Calculated properties

hybrid DFT (HSE06) predicts that a (001)-oriented surface of WMo₂O₆ in P4₂/mnm, No. 136 (12.1 Å thick) has a computed Eg of 0.00 eV. DFT (PBEsol) gives CoPt₃Ni₃ in Cm, No. 8 a computed Eg of 0.00 eV. hybrid DFT (HSE06) predicts that Li₄LaSb₃O₈ in I4mm, No. 107 has a computed Eg of 0.98 eV. HISS predicts that Y₄Ag₃Zn in P4/mmm, No. 123 has a computed Eg of 0.00 eV. HSE06+D3(BJ) gives a sheet of NbMo3S4Se4 in Cm (1 layer) a computed Eg of 0.00 eV. hybrid DFT (HSE06) gives RaAg₂SnS₄ in I222, No. 23 a computed Eg of 1.56 eV. DFT (r2SCAN) predicts that a (100)-oriented surface of ScRuPtSn in I4̄m2, No. 119 (6.4 Å thick) has a computed Eg of 0.00 eV. hybrid DFT (HSE06) gives MnFe4Ge3 in Im-3m a computed Eg of 0.00 eV.